compound & space group & theory & mean electron mass [electron masses] \\
\hline
Li6CuF8 & I4/mmm & r2SCAN & 7.30 \\